Task: estimate the SevenNet-l3i5 (machine-learned potential) result for VPtSi (F4̄3m, No. 216).
Answer: volume 16.4 Å³/atom

Q: What does PBE give for GaAlAs2 (Pmc21)?
A: The lattice constant a is 4.061 Å, the lattice constant b is 7.018 Å and the lattice constant c is 6.674 Å.

Task: estimate the PBE0@PBE result for the (11-20) surface of Cd2PI (P3m1) (10.9 Å film).
Answer: electron affinity 3.37 eV

Task: estimate the PBE result for the ordered Si₀.₅Ge₀.₅ (0001) surface (P6̄m2, No. 187) (6.5 Å slab, dangling bonds saturated with H).
Answer: ionization energy 4.56 eV

Q: What does PBEsol give for a neutral As-on-P antisite (site 3 of 3) in Al6P5As (P-4m2) (48-atom cell)?
A: The mean outward shift of the defect site's first shell of neighbours is 0.059 Å and the largest shift of a host atom is 0.060 Å.

Q: What does LDA give for the ordered AgCl₀.₆Br₀.₄ (100) surface (Immm, No. 71) (7.8 Å thick film)?
A: The electron affinity is 5.11 eV.

Q: What does PET-OMat-S (machine-learned potential) give for Co3Pt2Ni2 (I4/mmm)?
A: The elastic constant C44 is 127.2 GPa and the Poisson's ratio (Hill average) is 0.296.

Task: estimate the PBE result for Si₂CGe (Pmn2₁, No. 31).
Answer: density of states within about 0.2 eV of the Fermi level 0.133 states/eV per atom

Q: What does revTPSS give for the (110) surface of MgO (Fm-3m) (7.5 Å film)?
A: The ionization energy is 4.60 eV.
When MgO (Fm-3m) is measured, the ionisation energy is 9.1 eV (UPS).

Task: estimate the PBEsol result for a neutral sulfur-site vacancy in O3-type NaCrS₂ (R3̄m, No. 166) (cell size N_atoms = 28).
Answer: computed gap between filled and empty levels 0.230 eV

Task: estimate the optB88-vdW result for ordered Hf₀.₅Zr₀.₅MoW (Imm2, No. 44) (remark: doubtful: it includes the strain energy of another functional's geometry).
Answer: energy of mixing from HfZrW4 and HfZrMo4 in the F-43m structure 9.719 meV/atom

Task: estimate the PET-MAD-S 1.6 (machine-learned potential) result for AlNbN₂ (R3̄m, No. 166).
Answer: volume 9.5 Å³/atom

Task: estimate the PBEsol result for Sr3TaNb2O9 (P-3m1).
Answer: volume 13.0 Å³/atom

Q: What does PBEsol give for the (100) surface of VNbO4 (Imm2) (5.9 Å film)?
A: The surface energy is 0.50 J/m2.

Task: estimate the GFN1-xTB (tight binding) result for C substituting for N (next to 1 Ge and 2 Si) in GeSi5N8 (I-4) (12.5% C).
Answer: computed widest gap near the Fermi level 3.440 eV and computed gap between filled and empty levels 0.000 eV

Task: estimate the PBE result for the cubic NiAs₂ (001) surface (11.6 Å thick film).
Answer: work function 4.71 eV